First-principles data

disilicon dinitride oxide (Si₂N₂O) [Cmc2₁], (001) in-plane biaxial strain of +2% by DFT-PBEsol -> ΔE vs. the undeformed cell 10.12 meV atom⁻¹, avg. in-plane stress (+ = tension) 7.041 GPa
WCrO₄ [Cmmm], uniaxially strained by +0.5% along [001] by MACE-MPA-0 (machine-learned potential) (remark: doubtful: it relaxed to a cell whose proportions differ from the given one's by over 8%) -> ΔE vs. the undeformed cell 0.275 meV atom⁻¹, applied uniaxial stress (σ > 0 for tension) 1.555 GPa
Pb₄SSeTe₂ [R3m], (0001) in-plane biaxial strain of +3% by DFT (LDA) -> ΔE vs. the undeformed cell 11.31 meV atom⁻¹, avg. in-plane stress (+ = tension) 2.052 GPa
Ga₄PAs₃ [Amm2], (001) in-plane biaxial strain of +3% by DFT-PBEsol -> ΔE vs. the undeformed cell 13.94 meV atom⁻¹, avg. in-plane stress (+ = tension) 3.260 GPa
BaNb₃O₆ [R3m], uniaxially strained by -1% along [0001] by PET-OMat-S (machine-learned potential) -> ΔE vs. the undeformed cell 0.997 meV atom⁻¹, applied uniaxial stress (σ > 0 for tension) -2.641 GPa
α-lithium oxide, (111) in-plane biaxial strain of -0.8% by DFT (r2SCAN) -> ΔE vs. the undeformed cell 0.749 meV atom⁻¹, avg. in-plane stress (+ = tension) -1.676 GPa
Hf₂ZrTiO₈ [Cm], (010)-plane biaxial strain: -3%, cell clamped out of plane by SevenNet-0 (machine-learned potential) -> ΔE vs. the undeformed cell 33.05 meV atom⁻¹, avg. in-plane stress (+ = tension) -13.65 GPa
zinc blende ZnS [F-43m], +1% [110] uniaxial strain, lateral dimensions fixed by Stillinger-Weber (force field) -> ΔE vs. the undeformed cell 0.631 meV atom⁻¹, applied uniaxial stress (σ > 0 for tension) 1.008 GPa
NbW₃S₇Se [Pm], (001) in-plane biaxial strain of +2% by DFT (LDA) -> ΔE vs. the undeformed cell 12.33 meV atom⁻¹, avg. in-plane stress (+ = tension) 5.448 GPa
Hg₂SSe [P-4m2], (001) in-plane biaxial strain of -0.5% by DFT (r2SCAN) (remark: doubtful: it includes the strain energy of another functional's geometry) -> ΔE vs. the undeformed cell -0.541 meV atom⁻¹
Si2GeO6 [C222], +2.4% biaxial strain in the (100) plane, other dimensions held by rigid-ion Morse (force field) -> ΔE vs. the undeformed cell 15.10 meV atom⁻¹, avg. in-plane stress (+ = tension) 6.512 GPa
Ti₂TaNbN₄ [P2/m], shear strain of +2.4% between the [001] and [010] directions by PET-MAD-S 1.6 (machine-learned potential) -> ΔE vs. the undeformed cell 2.446 meV atom⁻¹, τ_shear 3.239 GPa
TaWC₂ [R-3m], uniaxially strained by +1.2% along [1-100] by MACE-MPA-0 (machine-learned potential) -> ΔE vs. the undeformed cell 1.546 meV atom⁻¹, applied uniaxial stress (σ > 0 for tension) 3.816 GPa
CdZn₃O₄ [Pm], (001) in-plane biaxial strain of -3% by hybrid DFT (HSE06) (remark: doubtful: it includes the strain energy of another functional's geometry) -> ΔE vs. the undeformed cell 1.887 meV atom⁻¹
SrCaTi₂O₆ [Cmmm], (001)-plane biaxial strain: +2%, cell clamped out of plane by rigid-ion Morse (force field) -> ΔE vs. the undeformed cell 10.28 meV atom⁻¹, avg. in-plane stress (+ = tension) 6.710 GPa
h-boron nitride [P6₃/mmc], (0001) in-plane biaxial strain of -1.5% by rev-vdW-DF2 -> ΔE vs. the undeformed cell 14.40 meV atom⁻¹, avg. in-plane stress (+ = tension) -17.51 GPa
NbSiC2 [P3m1], +2% biaxial strain in the (0001) plane by DFT-PBE -> ΔE vs. the undeformed cell 10.76 meV atom⁻¹, avg. in-plane stress (+ = tension) 7.324 GPa
SnSi11 [C222], -1.5% biaxial strain in the (001) plane by DFT-PBEsol (remark: doubtful) -> ΔE vs. the undeformed cell 5.278 meV atom⁻¹
In₂GaAlSb₄ [P-4m2], uniaxially strained by +3% along [001] by PBE+D3(BJ) -> ΔE vs. the undeformed cell 3.925 meV atom⁻¹, applied uniaxial stress (σ > 0 for tension) 1.320 GPa
ZnCd₃O₄ [P-43m], (111) in-plane biaxial strain of -1% by DFT-PBE -> ΔE vs. the undeformed cell 1.589 meV atom⁻¹
Ti₈Si₅Ge₃ [P2/m], (001) in-plane biaxial strain of +1.5% by DFT-PBEsol (remark: doubtful) -> ΔE vs. the undeformed cell 3.361 meV atom⁻¹
MgGa2GeN4 [Pmm2], +2% biaxial strain in the (001) plane, other dimensions held by PET-MAD-S 1.6 (machine-learned potential) -> ΔE vs. the undeformed cell 10.30 meV atom⁻¹, avg. in-plane stress (+ = tension) 6.768 GPa
Li3Co4O4F3 [I4/mmm], -2% biaxial strain in the (001) plane by PET-OMat-S (machine-learned potential) -> ΔE vs. the undeformed cell 6.016 meV atom⁻¹, avg. in-plane stress (+ = tension) -5.342 GPa
RbNaH₂O₂ [Pm], uniaxially strained by -3% along [001] by DFT-PBE -> ΔE vs. the undeformed cell 1.277 meV atom⁻¹, applied uniaxial stress (σ > 0 for tension) -0.723 GPa